First-principles data

crystal; symmetry; system; method; result; expt.
33R-SiC; -; -1.5% biaxial strain in the (0001) plane; DFT (r2SCAN); "lattice constant a 3.032 Å; lattice constant c 83.32 Å; density 3.312 g/cm³; mean distance to the nearest neighbour 1.863 Å; shortest distance from C to its first shell of neighbours 1.863 Å; longest distance from C to its first shell of neighbours 1.890 Å"; "unstrained SiC (33R, R3m): a = 3.08, c = 83.1 Å; unstrained SiC (4-layer polytype, P63mc): density = 3.2 g/cm³ (ceramic, sintered, mixed 4H/6H, powder with 1.69 wt% O)"
2H-SnS2; P-3m1, trigonal; +1.6% biaxial strain in the (10-10) plane, other dimensions held; rVV10; "energy relative to the unstrained cell 3.204 meV/atom; mean in-plane stress, positive in tension 1.296 GPa"; -